Computed values

crystal	symmetry	theory	result
HfTiO4	C2/m	GGA-PBEsol	mean distance from Ti to its 6 nearest neighbours 1.964 Å
Ti3SnO8	C222	GGA-PBE	mean distance from Ti to its 6 nearest neighbours 1.978 Å
VTiP4O14	P1	GGA-PBE	mean distance from Ti to its 6 nearest neighbours 1.958 Å
HfZrTiGeO8	P2	GGA-PBEsol	mean distance from Ti to its 6 nearest neighbours 1.974 Å; mean distance from Ge to its 6 nearest neighbours 1.922 Å
tantalum titanium carbide Ta2TiC3	Immm	GGA-PBEsol	mean distance from Ti to its 6 nearest neighbours 2.188 Å